Q: What does r2SCAN+rVV10 give for the CuGaTe2 (103) (I-42d)/CuInSe2 (103) (I-42d) heterojunction, fit 2 (remark: not checked against measurements)?
A: The valence band offset ΔEv (positive if lower in the substrate) is 0.32 eV and the conduction band offset ΔEc (positive if lower in the substrate) is 0.92 eV.

Q: What does r2SCAN+rVV10 give for the LaSb (100) (Fm-3m)/ZrO2 (111) (Fm-3m) interface?
A: The shortest nearest-neighbour distance across the interface is 2.39 angstrom and the interface dipole (ID) is -0.01 eV.

Task: estimate the r2SCAN+rVV10 result for the Nb3B2 (111) (P4/mbm)/Pt2Si (101) (I4/mmm) interface.
Answer: work of separation W_sep 3.86 J/m^2, shortest nearest-neighbour distance across the interface 2.09 angstrom and V_CPD -0.96 eV

Q: What does DFT-HSE06 give for La impurity at the Ni site of the NiGe(101)/Ge(111) heterointerface (2D concentration of 1.79×10¹⁴ atoms per cm²) (remark: another sort of site lies lower; a coarse k-mesh; a lone dopant may differ; an idealized interface; the same calculation in r2SCAN failed its lab check)?
A: The n-SBH shift relative to the undoped interface is 0.05 eV.

Q: What does r2SCAN+rVV10 give for Pm-3m Ti3AlN(100) on I-42m Cu2ZnSiTe4(001)?
A: The shortest nearest-neighbour distance across the interface is 2.53 angstrom and the interface dipole (ID) is -0.64 eV.

Q: What does r2SCAN+rVV10 with HSE06 band edges give for Ca (111) (Fm-3m)/CdSiAs2 (110) (I-42d) (remark: this method failed a lab check: a barrier's change between two metals on one substrate)?
A: The n-type SBH is 0.52 eV and the p-type SBH is 0.93 eV.

Task: estimate the DFT-r2SCAN result for a-Al2O3 with a Tl3Zr metal gate (remark: a learned potential made the glass).
Answer: work function Φ of the detached electrode 3.543 eV and unrelaxed W_sep 0.479 J/m^2

Q: What does r2SCAN+rVV10 with HSE06 band edges give for P-3m1 CaZn2As2(0001) on F-43m CdSe(111)A?
A: The valence band offset ΔEv (positive if lower in the substrate) is 1.20 eV and the conduction band offset ΔEc (positive if lower in the substrate) is 1.02 eV.

Q: What does r2SCAN+rVV10 give for Im-3m Ta(110) on R-3m Al4C3(0001) (remark: this method failed a lab check: work of separation)?
A: The work of separation W_sep is 2.29 J/m^2.

Q: What does r2SCAN+rVV10 with HSE06 band edges give for YP (100) (Fm-3m)/SiB3 (010) (Imma) (remark: this method failed a lab check: a barrier's change between two metals on one substrate)?
A: The n-type SBH is 0.62 eV and the p-type SBH is 1.57 eV.

Task: estimate the r2SCAN+rVV10 result for Ni (111) on top of ε-TaN-type TaN (11−20).
Answer: work of separation W_sep 2.95 J/m^2, work of adhesion Wad (at most 2γ_metal) 2.95 J/m^2, equilibrium wetting angle θeq 79 degrees and metal–substrate distance 1.85 angstrom

Task: estimate the r2SCAN+rVV10 result for the BN (0001) (P6_3/mmc)/K2S (111) (Fm-3m) interface.
Answer: work of separation W_sep 0.23 J/m^2, shortest nearest-neighbour distance across the interface 3.08 angstrom and interface dipole (ID) 0.07 eV

Q: What does DFT-r2SCAN give for K on α-Ga2O3 (11-20)?
A: The specific interface energy γi is -0.66 J/m^2.

Q: What does r2SCAN+rVV10 with HSE06 band edges give for ZrNI on Mo0.75W0.25S2 (remark: this method failed a lab check: barrier for holes)?
A: The valence band offset ΔEv (positive if lower in the top layer) is -0.743 eV.

Q: What does HSE06 + spin-orbit coupling give for an InxGa1−xP (x = 0.6875)/InxGa1−xP (x = 0.125) heterostructure, pseudomorphic on GaAs0.5P0.5(001)?
A: The conduction band offset ΔEc (positive if lower in the first layer) is 0.218 eV, the valence band offset ΔEv (positive if lower in the second layer) is 0.135 eV, the calculated Eg(first layer) is 1.711 eV and the calculated Eg(second layer) is 2.063 eV.

Task: estimate the r2SCAN with HSE06 band edges result for a-SiO2 with an AlNb metal gate (remark: a learned potential made the glass; doubtful).
Answer: p-type SBH 5.241 eV